Computed values

| Crystal | System | Theory | Remark | Log10 of the rate constant of the reaction from the adsorbed state in s⁻¹ (250 °C) |
|---|---|---|---|---|
| non-crystalline SiO2 with 4.1 surface OH groups per square nanometer | reaction O-H* + AlMe2(OiPr) → O-AlMe(OiPr)* + CH4 (AlMe2(OiPr) = isopropoxodimethylaluminium) at a full inhibitor layer of bis(dimethylamino)dimethylsilane (bound by SiMe2(NMe2)2 + H* → SiC4H12N* + C2H7N; 2.1 per nm²), less one molecule per cell,, at a gas pressure of 10 Pa, in a 1.45 nm² simulation cell | transition-state theory on rev-vdW-DF2//r2SCAN+rVV10 | not checked against measurements; one patch of a glass that a learned potential made; the reference layer relaxed to a lower form; the slab has a lower form; with estimated vibrations | 0.3 |